{"formula": "one Ag adatom on pseudomorphic 2 ML Ag/Pt(111)", "xc": "PBEsol", "remark": "the added element's arrangement is assumed", "nearest Ag neighbor distance at the minimum-energy binding site [Å]": 2.70, "vertical adatom height in the most favourable adsorption site, referenced to the clean surface's outermost atom [Å]": 2.13, "Bader charge in the most favourable adsorption site [e]": 0.05, "Hirshfeld spin moment (absolute value) of the adsorbed atom at its global-minimum adsorption site [μ_B]": 0.00, "hcp−fcc hollow-site energy difference [eV]": 0.005}
{"formula": "one cobalt adatom on a 1×1 commensurate silver overlayer two atomic layers thick on Ru(0001)", "xc": "r2SCAN+rVV10", "remark": "a lower site may have been missed; the added element's arrangement is assumed", "shortest distance to an Ag atom at the transition state of the lowest-barrier hop [Å]": 2.50, "saddle-point height over the outermost atom of the clean surface, lowest-energy hopping path [Å]": 1.92, "Bader charge at the saddle point for the most favorable hop [e]": 0.25, "unsigned Hirshfeld spin moment of the adatom in the transition state for the easiest hop [μ_B]": 2.12}